Pd$_{7}$In (Fm$\bar{3}$m, no. 225), mercury at the indium position, 1 in 4 | DFT (r2SCAN) | substitution energy E$_{sub}$ 1.38 eV